Simulation summary

[r2SCAN+rVV10] hydroxylated α-cristobalite SiO2(101) with 4.9 single silanols per nm², reaction O-BMe2* + O3 → O-BMe(OOOMe)* (oxidant's insertion; following O-H* + BMe3 → O-BMe2* + CH4; the grafted B is bonded to one O of the surface), 1.63 nm² slab cell (remark: other bonds change too): R(B-O) in the transition-state geometry, new bond = 2.03 angstrom, R(C-O) in the transition-state geometry, new bond = 4.02 angstrom, d(B–C) at the TS (bond cleaved) = 1.61 angstrom, lower bound on the TS imaginary frequency = 239 1/cm